Computed values

crystal	case	functional	remark	ΔE_seg for the most stable segregation site, bulk Mo substitutional reference (negative = attractive) [eV]
Pd at the Σ3 (111)[1-10] symmetric tilt grain boundary in bcc Mo	one solute atom per 0.69 nm²	RPBE	the same calculation in r2SCAN missed its lab check	-1.22